DFT results

formula; symmetry; case; measured; functional; remark; net magnetization [μB/atom]
ZrFe3Co2; Imm2; -; -; DFT-LDA; -; 1.22
BaMn2As2O; P4/mmm; -; -; DFT (PBEsol); -; 1.06
Sc4FeRu3; Im-3m; -; -; MS0; -; 0.40
Ta3Co2In3; P-62m; -; -; DFT-LDA; -; 0.11
VCo3Al2; P4/mmm; -; -; DFT-LDA; -; 0.31
GdGaAl3; I4mm; -; -; HSE06 hybrid DFT; -; 1.44
TiW2Mo2C5; P3m1; -; -; WC; -; 0.05
La2Co2NiPtAs4; C222; -; -; DFT (PBEsol); -; 0.22
titanium (Ti); Pm-3n; -; -; HSE06 hybrid DFT; -; 1.02
SrLaNi2N2; P-4m2; -; -; DFT (PBEsol); -; 0.05
Fe4Co5; I4/mmm; -; -; DFT (PBEsol); -; 1.95
MnSeF; P3m1; +0.75% shear strain between [11-20] and [1-100]; -; MS-PBEl; -; 1.33
Ba2OsBiO6; R-3; external pressure of 3 GPa; -; mBEEF; not the ground state; 0.30
HfFe5; F-43m; -; -; r2SCAN+rVV10; -; 1.95
W2Ru2GeSi7; P4mm; -; -; r2SCAN meta-GGA; -; 0.03
PrIrSi; P4/nmm; -; -; r2SCAN meta-GGA; "doubtful: it relaxed to a cell whose proportions differ from the given one's by over 8%; 4f moments left out"; 0.00
NbReS3Se; P3m1; -; -; DFT (PBEsol); -; 0.06
CrZrCN; R3m; -; -; r2SCAN meta-GGA; not the ground state; 0.68
MgCo5; P-62m; -; -; DFT (PBEsol); -; 1.21
MnRuPtAl; F-43m; -; -; r2SCAN meta-GGA; -; 1.02
Sc3CoNiPt; I4/mmm; -; -; DFT-LDA; -; 0.00
Ti2MnFePt4; Cmmm; -; -; DFT-LDA; -; 0.69
MnCo2Pt; P4/mmm; -; -; HSE06 hybrid DFT; -; 2.13
manganese metasilicate (MnSiO3); R-3; +1.6% (0001) biaxial strain, out-of-plane dimension fixed; -; PBEsol+U; -; 0.00
Mn3Sn; Pm-3m; -; -; HISS; not the ground state; 3.38
BiFeO3; Pm; -; BiFeO3 (perovskite): saturation moment per atom = 0.01 μB (in a saturating field, 5 K, weak ferromagnetism of canted antiferromagnet, epitaxial film, SQUID magnetometry); BLYP; not the ground state; 0.96
ReFe2In; Fm-3m; on the lattice of MnFe2In; -; v2-sregTM; -; 0.52
MnCo2Ge; Fm-3m; +0.8% uniaxial strain along [111]; unstrained MnCo2Ge (Heusler, Fm-3m): saturation moment per atom = 1.23 μB; OFR2; -; 1.25
CsAuMnTe2; Cmme; constrained to the CsAuHgTe2 lattice; -; HSE06 hybrid DFT; -; 1.00
BaCoF6; R-3m; -; -; HSE06 hybrid DFT; -; 0.62
CuF3; C2/m; -; -; PBE0; -; 0.50
Ta2W2Co; I4/mmm; -; -; LDA (VWN); not the ground state; 0.00